DFT results

Heusler InPd2Sc (#225) by r2SCAN -> V/N 17.4 Å³ per atom
IrRhMo2 (#47) by PBEsol -> room-temperature resistivity 7.2 μΩ·cm
MnAl (Pm-3m), +0.8% biaxial strain in the (110) plane by PBEsol -> V/N 12.5 Å³ per atom
ZnPt4La (#216) by optB88-vdW -> calculated band gap 0.00 eV
ZnSrLiF6 (#149), under biaxial strain of +1.5% in the (0001) plane by HSE06 -> V/N 13.8 Å³ per atom
Ti3Ta3N4 (#99) by PBEsol -> D(E) averaged from about 0.2 eV below to about 0.2 eV above EF 0.481 states/eV per atom, shear modulus (VRH average) 127.6 GPa, Young's modulus E in the Hill approximation 330.4 GPa, C11 471.3 GPa, C12 230.2 GPa, C13 169.7 GPa
PbSnS2 (R3m) by HSE06 -> V/N 27.0 Å³ per atom
SnPd3 (#139), keeping the Ni3Sn lattice by r2SCAN -> (ρλ)_ab 11.88 10⁻¹⁶ Ω m², ρ0 × λ (∥ c) 6.310 10⁻¹⁶ Ω m²